Formula, Space group, Case, Method, Remark, Surface energy [J/m2], measured
Al2Se3, Cc, "(010) facet, 10.0 Å film", PBEsol, -, 0.41, -
W3Ge2Si4, C2/m, "(010) surface, 6.8 Å film", LDA, -, 2.39, -
hcp Co, P6_3/mmc, "(0001) facet, 10.1 Å film", LDA, doubtful: it includes the strain energy of another functional's geometry, 3.08, "Co (β (HCP), P63/mmc): mean surface energy = 2.1 J/m²"
MgSiO3, C2/m, "(100) facet, 10.4 Å film", rigid-ion Morse (force field), -, 1.23, -
SnGeSSe, R3m, "(11-20) facet, 6.0 Å film", LDA, doubtful: it includes the strain energy of another functional's geometry, 0.49, -
FeB-type LaSi, -, "(001) facet, 11.9 Å film", LDA, -, 1.28, -
Pb3C2Ge, P3m1, "(11-20) facet, 6.0 Å film", PBE+D3, doubtful: it includes the strain energy of another functional's geometry, -0.13, -
Ta2NbC3, Immm, "(001) facet, 4.7 Å film", r2SCAN, -, 3.72, -
FeSb2, Pnnm, "(010) facet, 9.6 Å film", r2SCAN, doubtful, 1.10, -
Mg2AsI, R3m, "(11-20) surface, 8.8 Å film", PBEsol, -, 0.30, -
MnP-type NiGe, -, "(010) facet, 5.2 Å film", PBE, -, 1.38, -
Ga2AlP3, P3m1, "(11-20) facet, 7.8 Å film", PET-OMAD-S (machine-learned potential), -, 0.92, -
Ti2CN, R-3m, "(11-20) facet, 6.0 Å film", r2SCAN, -, 3.39, -
α-HGaO2, Pnma, "(010) surface, 7.4 Å film", MACE-MPA-0 (machine-learned potential), -, 1.20, -
HfSiO4, I4_1/amd, "(110) facet, 4.7 Å film", MACE-MPA-0 (machine-learned potential), -, 1.23, -
PdAuSn2, P-3m1, "(10-10) surface, 3.7 Å film", PET-OMAD-S (machine-learned potential), -, 0.78, -
θ-Al2O3, -, "(100) facet, 17.4 Å film", PBEsol, doubtful: it includes the strain energy of another functional's geometry, 0.79, Al2O3 (phase not stated): mean surface energy = 0.905 J/m² (polycrystal)
Cd2ZnTe3, P3m1, "(11-20) facet, 4.5 Å film", MACE-MPA-0 (machine-learned potential), -, 0.14, -
CoNi2Si6, P-3m1, "(11-20) facet, 3.8 Å film", PBE, -, 1.37, -
Co2PBr, P-6m2, "(11-20) surface, 6.4 Å film", MACE-MPA-0 (machine-learned potential), -, 0.40, -
HfTiC, R3m, "(11-20) facet, 6.3 Å film", PBEsol, -, 3.02, -
ZrTiSi2, Pmn21, "(010) surface, 6.8 Å film", PBEsol, doubtful: it includes the strain energy of another functional's geometry, 2.70, -
HfTiSi2, P2_1/m, "(010) facet, 3.7 Å film", SevenNet-0 (machine-learned potential), -, 1.91, -
AlB2-type TiB2, P6/mmm, "(11-20) surface, 9.1 Å film", PBEsol, -, 4.43, -